Calculated properties

AlN (10−10)–Ir (001) interface
functional: r2SCAN+rVV10
remark: this method failed its lab check
work of separation: 3.22 J/m²
work of adhesion (at most twice the metal's surface energy): 3.22 J/m²
contact angle: 95 degrees